InBr2Cl (C2, monoclinic) by Hartree-Fock (remark: doubtful: it includes the strain energy of another functional's geometry) -> energy of mixing from InCl3 and InBr3 in the C2/m structure 2.311 meV/atom